First-principles data

When trigonal Br₆HgInNa in P312 is calculated with TASK, the calculated Eg (direct) is 3.263 eV.